DFT results

Compound; System; Method; Remark; Result
(110)-oriented GaP with a clean surface; "etch step (*P)2(*PH)GaF → the surface without it + GaF(g) (GaF leaving; once the site has reacted with 1 HF), 1.25 nm² cell"; RPBE//r2SCAN+rVV10; not checked against measurements; "reaction energy (to the separated products) 1.90 eV; desorption energy of the gaseous product 0.47 eV"
the reaction NiCl2* → NiCl* + Cl* on Ni-terminated δ-Ni2Si(100) (axes b < a < c) precovered with 11.5 H per nm²; 1.05 nm² cell; RPBE//rev-vdW-DF2; "this method puts whole depositions too far uphill; the layer rearranges into a higher form than its reference, and a lower one may exist"; reaction energy (each species adsorbed separately) -0.41 eV
reaction Rh(chd)* + O* → Rh(cyclo[CH₂CHCHCHCHCH])* + OH* on Rh(100); chd: 1,3-cyclohexadiene; RPBE//rev-vdW-DF2; "this method puts whole depositions too far uphill; a bond is so stretched that an adsorbate may be little more than its pieces"; reaction energy (each species adsorbed separately) -0.36 eV
Zr₂Al₂O₇ in the amorphous state; reaction Zr-O + HBr → Zr-Br + H-O of one molecule with one Zr-O bond, at one 2.19 Å bond picked as typical, with the attacked Zr bonded to 7 O, and the leaving O to 1 Al and 3 Zr at angles of 101°, 105° and 114° to the bond; PBE0-D3(BJ) on r2SCAN+rVV10 geometries; "the same calculation in r2SCAN+rVV10 missed its lab check on reaction energies; a learned potential made the glass; other bonds change too; the search is unsure in glasses with a metal; the attacked bond doesn't fully break"; reaction energy (from the free gas and the empty glass, negative if favourable) 2.81 eV
the reaction N2H4* → NH2NH* + H* on Ru(10-15) precovered with 2.2 tmm per nm²; 1.35 nm² cell, tmm: trimethylenemethane; rev-vdW-DF2; "not checked against measurements; the layer rearranges into a lower form than its reference; the layer has a lower arrangement that the search missed; the search may have missed a lower arrangement of the layer"; reaction energy (each species adsorbed separately) -0.54 eV
dissociation of adsorbed AlH(CH₃) into adsorbed AlH and CH₃ on the Al-terminated Ni₂Al₃(10-11) surface; -; optB88-vdW//rev-vdW-DF2; this method puts whole depositions too far uphill; reaction energy (each species adsorbed separately) -0.17 eV
surface reaction CH₄* → CH₃* + H* on CoSi (100), Co/Si-terminated, carrying 6.8 CH₃ per nm² beforehand; 1.17 nm² cell; RPBE//rev-vdW-DF2; "not checked against measurements; the layer rearranges into a higher form than its reference, and a lower one may exist"; reaction energy (each species adsorbed separately) 1.27 eV
reaction Hf(NH2)Cp2* → Hf(NH2)(Cp)* + (Cp)* on Hf/N-terminated HfN(100); -; optB88-vdW//rev-vdW-DF2; this method puts whole depositions too far uphill; reaction energy (each species adsorbed separately) -0.50 eV
the reaction MoH2Cp2* + H* → MoHCp2* + H2* on Mo(110); -; RPBE//rev-vdW-DF2; "this method puts whole depositions too far uphill; an adsorbate's ring lies on the surface, and has nearly left its metal"; reaction energy (each species adsorbed separately) 0.75 eV
elementary step acac* → CH₃C(O)CHC(CH₂)O* + H* on the (100) surface of iridium; acac: acetylacetonate; RPBE//rev-vdW-DF2; not checked against measurements; reaction energy (each species adsorbed separately) -0.16 eV
the reaction AlCpI2* → AlI2* + (Cp)* on Al-terminated NiAl(100); -; rev-vdW-DF2; "this method puts whole depositions too far uphill; an adsorbate's ring lies on the surface, and has nearly left its metal; an adsorbate has partly split"; reaction energy (each species adsorbed separately) -0.61 eV
Langmuir–Hinshelwood step MoI* + H* → Mo* + HI* on Si-terminated Mo₅Si₃(110); -; r2SCAN+rVV10//rev-vdW-DF2; this method puts whole depositions too far uphill; reaction energy (each species adsorbed separately) 2.76 eV
reaction Ru(chd)* → Ru* + chd* on Al/Ru-terminated RuAl(110); chd: 1,3-cyclohexadiene; RPBE//rev-vdW-DF2; this method puts whole depositions too far uphill; reaction energy (each species adsorbed separately) 0.66 eV
InGaZnO₄ in the amorphous state; reaction Zn-O + H2S → Zn-SH + H-O of one molecule with one Zn-O bond, at one 2 Å bond picked for a low transition state, with the attacked Zn bonded to 4 O, and the leaving O to 1 Ga, 2 Zn and 1 In at angles of 111°, 120° and 122° to the bond; PBE0-D3(BJ) on r2SCAN+rVV10 geometries; "the same calculation in r2SCAN+rVV10 missed its lab check on reaction energies; a learned potential made the glass; other bonds change too; the search is unsure in glasses with a metal; the molecule falls apart with next to no barrier"; reaction energy (from the free gas and the empty glass, negative if favourable) 0.19 eV
reaction cyclo[CH2CH2CH2CHCHCH]* → chd* + H* on Mo/Si-terminated tetragonal MoSi2(110); chd: 1,3-cyclohexadiene; RPBE//rev-vdW-DF2; not checked against measurements; reaction energy (each species adsorbed separately) 0.09 eV
reaction Cu(cyclo[CH2CH2CHCHCH2CHCHCH])* → Cu* + cyclo[CH2CH2CHCHCH2CHCHCH]* on Al/Cu-terminated η2-CuAl(001) (axes b < c < a); -; rev-vdW-DF2; this method puts whole depositions too far uphill; reaction energy (each species adsorbed separately) -0.08 eV